DFT results

At the r²SCAN level, nickel(II) pyrophosphate (P-31m) shows a formation energy of -1.97 eV/atom. At the r²SCAN level, MoCrP2 (P63/mmc) shows a density of 6.07 g/cm³, an energy above competing phases of 14 meV/atom, a cohesive energy of 4.60 eV/atom and a states at Fermi level of 0.31 per eV per atom.